First-principles data

unsupported (010) nanosheet comprising 6 cationic layers of m-ZrO2 (P21/c), at +3% biaxial strain, bare by r2SCAN+rVV10 (remark: not checked against measurements) -> surface stress along the cell's 5.28 Å edge (positive if tensile) 2.68 N/m, magnitude of the shear surface stress along the cell's 5.28 Å edge 0.16 N/m